180° domain wall on the (010) plane of Pca2_1 ZrO2, with the tetragonal pattern reversed and the polar layers in register, which is locally Pbca, strained across the polar axis by +3% along a and 0% along b by r²SCAN+rVV10 (remark: not checked against measurements) -> domain wall formation energy per unit area 18.7 mJ/m², Eb for moving the whole wall by one step via oxygen crossing the cation plane 185.7 mJ/m², field that removes the barrier for the whole wall to move at 0 K (with oxygen crossing the cation plane) 11 MV/cm, polarisation change across the domain wall, with oxygen crossing the cation plane 140.1 μC/cm2, normal expansion at the domain wall, δ⊥ -6 pm